compound, case, theory, remark, equilibrium defect charge state across the full band gap of ZnO [e]
oxygen vacancy near the interface between amorphous Al2O3 and ZnO(11-20), "5.3 Å into the amorphous Al2O3 from interface 2, at a site bonded to 3 Al", HSE06, one site in one model; shallow levels aren't counted; a nearby site is lower; a lower state of another sort isn't counted; a lower structure may be missing, 2